Relaxed structures from a DFT study of V on Si's site at the Si core of the 90° Shockley partial in SiC (F-43m)

They can include metastable forms and reference structures, such as a clean host or a free molecule. Learned potentials proposed many of the starting structures, and made any amorphous part.

The defect in the dipole's cell (C288Si287V, charge +1), relaxed in r2SCAN:
576
Lattice="15.0888 -15.1411 0.0158 16.9147 15.1411 -0.0209 0 0 12.3218" pbc="T T T"
C 15.71 -12.927 0.012
Si 17.456 -12.282 0.014
C 12.054 -10.416 0.012
C 17.394 -10.396 0.009
Si 13.835 -9.78 0.011
C 8.443 -7.883 0.018
C 13.823 -7.884 0.007
Si 15.607 -7.255 0.006
C 15.644 -5.364 0.004
C 20.927 -5.379 0.005
Si 22.7 -4.784 0.021
Si 6.606 -4.697 0.014
Si 17.432 -4.733 0.002
C 22.753 -2.9 0.022
C 27.846 -2.918 0.007
C 6.541 -2.796 0.012
Si 2.879 -2.196 0.014
Si 14.034 -2.201 -0.001
C 2.623 -0.307 0.035
C 14.284 -0.314 -0.001
Si 0.812 0.322 0.005
Si 6.064 0.398 0.041
C 16.274 2.211 -0.005
C 27.268 2.157 0.006
Si 29.043 2.828 -0.005
C 18.152 4.734 -0.001
C 23.548 4.682 0.029
C 12.86 4.76 0
Si 25.351 5.328 0.005
Si 14.628 5.377 -0.001
Si 19.95 5.355 0.004
C 9.339 7.241 -0.004
C 14.634 7.253 0.004
C 19.967 7.255 0.002
Si 11.104 7.853 0.017
Si 16.4 7.888 -0.001
Si 21.757 7.887 0.008
C 11.082 9.714 0.046
C 16.364 9.774 -0.004
C 21.736 9.793 -0.002
Si 12.828 10.355 0.004
Si 18.129 10.409 -0.007
C 18.035 12.299 -0.013
Si 14.472 12.907 -0.017
Si 10.907 0.492 0.058
Si 23.544 2.755 0.065
Si 24.524 -2.323 0.17
C 25.057 -0.5 0.606
V 8.744 0.497 1.249
C 26.591 -0.494 1.316
C 13.053 -12.936 1.548
C 14.738 -10.407 1.55
C 20.029 -10.363 1.533
Si 16.504 -9.77 1.549
C 11.13 -7.889 1.548
C 16.491 -7.884 1.545
C 21.775 -7.88 1.538
Si 12.93 -7.257 1.548
Si 23.546 -7.291 1.549
Si 18.26 -7.248 1.544
C 12.966 -5.354 1.547
C 18.292 -5.368 1.542
Si 20.067 -4.751 1.544
Si 9.368 -4.675 1.515
Si 14.772 -4.732 1.545
C 20.149 -2.868 1.538
C 14.877 -2.838 1.544
C 9.409 -2.734 1.467
Si 11.327 -2.165 1.522
Si 16.696 -2.205 1.536
C 22.171 -0.381 1.488
C 16.931 -0.319 1.522
Si 13.478 0.334 1.542
Si 18.76 0.311 1.496
Si 30.174 0.311 1.512
C 3.262 2.23 1.537
C 13.635 2.22 1.534
C 18.958 2.199 1.526
C 8.418 2.351 1.486
Si 20.794 2.804 1.532
Si 4.976 2.914 1.524
Si 10.211 2.935 1.521
Si 15.422 2.85 1.535
C 15.491 4.736 1.539
C 20.845 4.709 1.542
C 26.243 4.665 1.54
C 10.208 4.783 1.535
Si 6.693 5.409 1.51
Si 11.987 5.377 1.542
Si 17.274 5.368 1.539
C 17.29 7.259 1.54
Si 13.747 7.871 1.546
Si 19.071 7.89 1.54
C 13.713 9.747 1.548
C 19.043 9.788 1.537
Si 15.463 10.394 1.536
Si 20.823 10.429 1.537
C 15.373 12.279 1.524
Si 17.111 12.929 1.525
C 16.891 14.821 1.52
Si 14.813 -12.296 1.552
Si 11.131 -9.807 1.553
Si 7.544 -7.237 1.561
C 23.542 -5.445 1.557
C 7.55 -5.3 1.551
Si 25.292 -4.837 1.624
C 3.831 -2.811 1.558
Si 21.925 -2.271 1.552
Si 26.966 -2.33 1.554
Si 5.615 -2.148 1.572
C 5.347 -0.255 1.615
C 11.692 -0.292 1.562
Si 3.477 0.346 1.567
Si 26.269 2.725 1.552
Si 22.653 5.326 1.568
C 11.984 7.238 1.554
C 22.667 7.251 1.55
C 25.264 -2.995 1.714
C 24.383 2.107 1.656
Si 23.92 0.232 1.868
C 9.078 -0.31 3.007
C 29.28 -0.337 3.012
Si 21.34 0.269 3.017
Si 27.402 0.264 2.963
C 15.715 -12.927 3.091
Si 17.461 -12.284 3.096
C 12.05 -10.424 3.09
C 17.394 -10.402 3.088
Si 13.833 -9.784 3.088
Si 19.146 -9.756 3.084
C 8.442 -7.887 3.098
C 13.823 -7.888 3.086
C 19.131 -7.886 3.083
Si 15.607 -7.257 3.085
Si 20.893 -7.27 3.08
Si 10.237 -7.238 3.086
C 15.645 -5.367 3.083
C 20.903 -5.415 3.084
C 10.257 -5.308 3.076
Si 22.67 -4.844 3.09
Si 12.081 -4.709 3.086
Si 17.431 -4.735 3.081
Si 6.65 -4.649 3.099
C 22.676 -3.019 3.088
C 27.849 -2.904 3.102
C 12.159 -2.806 3.09
C 17.534 -2.848 3.077
C 6.644 -2.677 3.1
Si 2.869 -2.199 3.092
Si 14.02 -2.196 3.085
Si 19.326 -2.223 3.075
Si 8.581 -2.135 3.052
C 2.629 -0.307 3.09
C 14.271 -0.309 3.096
C 19.544 -0.335 3.053
Si 0.823 0.323 3.073
Si 16.095 0.324 3.076
Si 10.857 0.357 3.097
C 11.007 2.24 3.063
C 16.278 2.211 3.073
C 21.657 2.156 3.095
C 27.244 2.162 3.065
C 5.823 2.352 3.074
Si 18.084 2.841 3.07
Si 29.032 2.817 3.061
Si 12.791 2.858 3.075
Si 7.563 2.975 3.053
C 12.842 4.734 3.081
C 18.156 4.734 3.076
C 23.545 4.68 3.129
C 7.574 4.816 3.052
Si 25.351 5.324 3.087
Si 9.34 5.404 3.076
Si 14.618 5.364 3.08
Si 19.955 5.357 3.081
C 14.627 7.244 3.083
C 9.338 7.253 3.08
C 19.976 7.263 3.08
Si 11.107 7.848 3.101
Si 16.396 7.882 3.08
Si 21.77 7.901 3.086
C 11.091 9.699 3.128
C 16.36 9.77 3.076
C 21.762 9.827 3.078
Si 12.827 10.358 3.094
Si 18.125 10.406 3.075
C 18.029 12.295 3.066
Si 14.466 12.916 3.056
Si 6.016 0.504 3.214
Si 23.532 2.756 3.185
Si 24.357 -2.348 3.266
C 23.844 -0.514 3.731
Si 8.106 0.516 4.311
C 22.304 -0.502 4.403
C 26.735 -0.381 4.548
C 13.038 -12.94 4.623
Si 14.807 -12.301 4.629
C 14.734 -10.411 4.63
C 20.027 -10.361 4.633
Si 11.149 -9.785 4.631
Si 16.501 -9.773 4.629
C 11.14 -7.876 4.625
C 16.488 -7.887 4.626
C 21.776 -7.873 4.623
Si 12.935 -7.252 4.625
Si 18.257 -7.252 4.623
Si 23.546 -7.28 4.637
Si 7.542 -7.239 4.639
C 12.971 -5.354 4.62
C 18.287 -5.375 4.622
C 23.545 -5.427 4.643
C 7.548 -5.307 4.637
Si 20.06 -4.764 4.622
Si 9.364 -4.679 4.632
Si 14.775 -4.732 4.621
C 20.135 -2.892 4.618
C 3.809 -2.832 4.627
C 9.399 -2.754 4.636
C 14.883 -2.841 4.618
Si 21.907 -2.328 4.61
Si 26.961 -2.273 4.632
Si 5.574 -2.151 4.636
Si 16.697 -2.205 4.616
C 16.93 -0.319 4.612
Si 3.42 0.337 4.648
Si 13.435 0.34 4.641
Si 18.739 0.315 4.598
Si 30.153 0.308 4.572
C 3.254 2.229 4.624
C 13.632 2.22 4.616
C 18.945 2.205 4.613
C 8.433 2.328 4.565
Si 15.422 2.848 4.614
Si 20.774 2.818 4.619
Si 26.339 2.805 4.638
Si 4.973 2.914 4.629
Si 10.191 2.911 4.605
C 15.49 4.734 4.619
C 20.837 4.719 4.626
C 26.279 4.709 4.623
C 10.213 4.771 4.608
Si 22.646 5.338 4.649
Si 6.691 5.413 4.603
Si 11.983 5.374 4.625
Si 17.274 5.365 4.617
C 11.986 7.236 4.637
C 17.288 7.255 4.619
C 22.663 7.256 4.631
Si 13.748 7.868 4.626
Si 19.069 7.885 4.62
C 13.717 9.741 4.627
C 19.037 9.78 4.614
Si 15.463 10.396 4.616
Si 20.814 10.419 4.617
C 15.371 12.286 4.603
Si 17.111 12.931 4.603
C 16.892 14.823 4.586
Si 25.302 -4.825 4.683
C 25.279 -2.974 4.739
Si 11.292 -2.164 4.651
C 5.174 -0.282 4.684
C 11.57 -0.274 4.688
C 24.557 2.141 4.741
Si 24.989 0.258 4.954
C 7.812 -0.287 5.996
Si 21.512 0.26 6.046
Si 8.318 -2.148 6.108
C 19.63 -0.337 6.098
C 29.364 -0.34 6.128
Si 16.093 0.324 6.146
Si 27.568 0.263 6.082
C 21.688 2.158 6.136
Si 7.581 2.944 6.116
C 7.575 4.796 6.133
Si 9.342 5.393 6.149
C 18.032 12.298 6.148
Si 14.472 12.907 6.144
C 15.708 -12.927 6.172
Si 17.454 -12.283 6.175
C 12.054 -10.417 6.172
C 17.393 -10.397 6.17
Si 13.835 -9.78 6.171
Si 19.143 -9.738 6.165
C 8.443 -7.884 6.179
C 13.823 -7.884 6.167
C 19.135 -7.867 6.164
Si 15.607 -7.255 6.166
Si 10.242 -7.248 6.167
Si 20.903 -7.248 6.163
C 15.644 -5.364 6.164
C 20.927 -5.377 6.166
C 10.274 -5.336 6.156
Si 22.7 -4.784 6.182
Si 6.599 -4.701 6.176
Si 12.091 -4.721 6.161
Si 17.432 -4.733 6.162
C 22.753 -2.899 6.183
C 27.847 -2.917 6.168
C 6.524 -2.807 6.173
C 12.194 -2.827 6.157
C 17.537 -2.844 6.157
Si 2.874 -2.197 6.176
Si 14.034 -2.2 6.158
Si 19.337 -2.22 6.15
C 2.62 -0.309 6.195
C 14.292 -0.315 6.155
Si 0.811 0.322 6.166
Si 6.04 0.363 6.192
C 16.276 2.211 6.154
C 27.268 2.157 6.167
C 5.871 2.258 6.151
C 11.07 2.347 6.15
Si 18.079 2.843 6.152
Si 23.544 2.755 6.226
Si 29.044 2.828 6.156
Si 12.825 2.901 6.157
C 18.152 4.733 6.16
C 23.548 4.681 6.19
C 12.866 4.764 6.163
Si 25.351 5.328 6.167
Si 14.63 5.379 6.161
Si 19.949 5.354 6.165
C 9.339 7.244 6.157
C 14.636 7.255 6.165
C 19.966 7.252 6.163
Si 11.104 7.855 6.179
Si 16.401 7.888 6.16
Si 21.755 7.885 6.169
C 11.082 9.715 6.207
C 16.364 9.775 6.157
C 21.731 9.788 6.159
Si 12.828 10.356 6.166
Si 18.128 10.408 6.155
Si 24.524 -2.323 6.33
Si 10.913 0.502 6.292
C 25.057 -0.5 6.767
Si 8.814 0.511 7.333
C 26.591 -0.494 7.477
C 9.412 -2.737 7.615
C 22.17 -0.381 7.648
C 8.448 2.323 7.632
C 13.053 -12.936 7.709
Si 14.813 -12.296 7.713
C 14.738 -10.407 7.711
C 20.028 -10.363 7.693
Si 11.131 -9.808 7.714
Si 16.503 -9.77 7.71
C 11.131 -7.89 7.71
C 16.49 -7.884 7.706
C 21.774 -7.877 7.699
Si 12.93 -7.257 7.709
Si 23.545 -7.289 7.71
Si 7.545 -7.235 7.721
Si 18.259 -7.248 7.705
C 12.968 -5.355 7.707
C 18.291 -5.367 7.703
C 23.542 -5.443 7.718
C 7.551 -5.299 7.711
Si 20.066 -4.75 7.705
Si 9.369 -4.669 7.672
Si 14.773 -4.731 7.705
C 20.149 -2.867 7.699
C 3.826 -2.814 7.72
C 14.879 -2.838 7.703
Si 21.924 -2.271 7.713
Si 26.966 -2.329 7.715
Si 11.34 -2.157 7.682
Si 16.698 -2.204 7.696
Si 5.608 -2.148 7.734
C 11.76 -0.302 7.734
C 16.935 -0.318 7.681
Si 3.475 0.345 7.729
Si 13.505 0.328 7.71
Si 18.762 0.312 7.655
Si 30.176 0.311 7.674
C 3.258 2.229 7.697
C 13.647 2.219 7.696
C 18.959 2.2 7.686
Si 26.269 2.725 7.713
Si 20.795 2.805 7.693
Si 4.974 2.91 7.68
Si 15.427 2.851 7.697
Si 10.2 2.952 7.682
C 15.494 4.737 7.701
C 20.845 4.71 7.703
C 26.244 4.665 7.701
C 10.219 4.798 7.697
Si 22.654 5.327 7.729
Si 6.691 5.411 7.67
Si 11.99 5.384 7.702
Si 17.275 5.369 7.7
C 11.989 7.245 7.715
C 17.29 7.259 7.701
C 22.667 7.252 7.711
Si 13.749 7.875 7.707
Si 19.071 7.89 7.701
C 13.715 9.75 7.709
C 19.042 9.787 7.698
Si 15.464 10.396 7.697
Si 20.821 10.428 7.698
C 15.373 12.281 7.686
Si 17.112 12.93 7.687
C 16.894 14.821 7.684
Si 25.292 -4.836 7.785
C 5.327 -0.259 7.781
C 24.383 2.107 7.817
C 25.264 -2.994 7.875
Si 23.92 0.232 8.029
C 9.109 -0.28 9.048
Si 27.402 0.264 9.125
C 17.394 -10.401 9.25
Si 13.833 -9.784 9.25
Si 19.145 -9.755 9.242
C 13.823 -7.888 9.248
C 19.13 -7.885 9.244
Si 15.607 -7.256 9.246
Si 20.893 -7.269 9.241
Si 10.237 -7.237 9.246
C 15.645 -5.366 9.244
C 20.903 -5.413 9.245
C 10.259 -5.307 9.233
Si 12.084 -4.71 9.245
Si 17.431 -4.734 9.243
C 22.676 -3.018 9.249
C 12.169 -2.81 9.25
C 17.534 -2.846 9.238
Si 14.028 -2.194 9.245
Si 19.326 -2.222 9.236
Si 8.603 -2.109 9.185
C 19.544 -0.334 9.215
C 29.281 -0.337 9.173
Si 0.826 0.323 9.238
Si 10.878 0.348 9.232
Si 16.109 0.324 9.24
Si 21.34 0.269 9.178
C 11.016 2.238 9.214
C 16.285 2.212 9.235
C 27.244 2.162 9.226
C 5.819 2.357 9.231
Si 18.088 2.842 9.231
Si 29.032 2.817 9.223
Si 12.792 2.858 9.23
Si 7.57 2.961 9.17
C 12.846 4.736 9.241
C 18.158 4.736 9.238
C 7.577 4.809 9.203
Si 25.352 5.325 9.248
Si 9.341 5.406 9.23
Si 14.62 5.365 9.24
Si 19.957 5.358 9.243
C 14.629 7.245 9.244
C 9.338 7.256 9.241
C 19.977 7.265 9.241
Si 16.397 7.883 9.241
Si 21.772 7.904 9.247
C 16.362 9.771 9.238
C 21.765 9.83 9.238
Si 18.126 10.407 9.236
C 18.03 12.297 9.228
Si 14.467 12.916 9.218
C 15.715 -12.927 9.253
Si 17.461 -12.284 9.256
C 12.051 -10.424 9.251
C 8.442 -7.885 9.259
Si 22.669 -4.843 9.252
Si 6.654 -4.641 9.256
C 27.85 -2.903 9.263
C 6.652 -2.667 9.256
Si 2.871 -2.199 9.254
C 2.636 -0.306 9.26
C 14.3 -0.31 9.261
C 21.657 2.157 9.256
Si 23.533 2.756 9.346
C 23.545 4.681 9.29
Si 11.108 7.85 9.261
C 11.091 9.7 9.289
Si 12.828 10.359 9.254
Si 24.357 -2.347 9.428
Si 6.011 0.508 9.367
C 23.844 -0.513 9.892
Si 8.116 0.522 10.365
C 22.304 -0.501 10.564
C 26.734 -0.381 10.709
Si 30.153 0.308 10.733
C 8.432 2.327 10.704
Si 10.188 2.91 10.742
C 16.892 14.824 10.748
C 13.039 -12.939 10.785
Si 14.807 -12.301 10.791
C 14.734 -10.41 10.791
C 20.027 -10.357 10.792
Si 11.149 -9.784 10.792
Si 16.501 -9.773 10.789
C 11.14 -7.875 10.786
C 16.488 -7.887 10.787
C 21.777 -7.876 10.782
Si 12.935 -7.251 10.786
Si 18.257 -7.252 10.784
Si 23.546 -7.28 10.797
Si 7.544 -7.236 10.799
C 12.972 -5.353 10.782
C 18.286 -5.374 10.784
C 23.544 -5.427 10.805
C 7.552 -5.301 10.796
Si 20.06 -4.764 10.783
Si 25.301 -4.825 10.843
Si 9.369 -4.674 10.784
Si 14.776 -4.731 10.783
C 20.135 -2.891 10.78
C 3.819 -2.826 10.788
C 14.884 -2.841 10.782
C 9.414 -2.741 10.779
Si 21.907 -2.328 10.771
Si 26.961 -2.272 10.793
Si 11.306 -2.164 10.802
Si 16.699 -2.204 10.779
Si 5.589 -2.145 10.795
C 11.595 -0.277 10.825
C 16.935 -0.318 10.779
Si 3.432 0.34 10.818
Si 13.452 0.34 10.794
Si 18.741 0.316 10.762
C 3.255 2.231 10.787
C 13.636 2.22 10.774
C 18.947 2.205 10.776
Si 15.426 2.848 10.773
Si 20.775 2.819 10.781
Si 26.339 2.805 10.799
Si 4.97 2.921 10.778
C 15.491 4.735 10.779
C 20.839 4.72 10.788
C 26.279 4.71 10.784
C 10.213 4.77 10.764
Si 22.647 5.339 10.81
Si 6.694 5.409 10.752
Si 11.983 5.373 10.781
Si 17.275 5.366 10.778
C 11.986 7.236 10.797
C 17.29 7.257 10.78
C 22.665 7.259 10.792
Si 13.748 7.868 10.786
Si 19.071 7.887 10.781
C 13.717 9.741 10.788
C 19.041 9.783 10.775
Si 15.463 10.396 10.776
Si 20.819 10.423 10.776
C 15.372 12.286 10.764
Si 17.112 12.931 10.765
C 25.279 -2.974 10.9
C 5.202 -0.274 10.862
C 24.557 2.141 10.902
Si 24.988 0.258 11.114
C 7.917 -0.298 12.072
Si 21.513 0.26 12.208
Si 27.567 0.262 12.243
Si 7.573 2.946 12.245
Si 19.144 -9.738 12.325
C 19.136 -7.867 12.325
Si 10.241 -7.245 12.327
Si 20.905 -7.25 12.323
C 10.272 -5.33 12.315
Si 12.091 -4.72 12.323
C 12.192 -2.824 12.32
C 17.537 -2.844 12.32
Si 8.348 -2.166 12.257
Si 19.337 -2.22 12.312
C 19.632 -0.338 12.262
C 29.362 -0.34 12.288
Si 16.091 0.323 12.311
C 21.689 2.158 12.298
C 5.868 2.274 12.308
C 11.058 2.338 12.298
Si 18.079 2.843 12.314
Si 12.825 2.897 12.31
C 7.577 4.795 12.288
Si 9.341 5.391 12.302
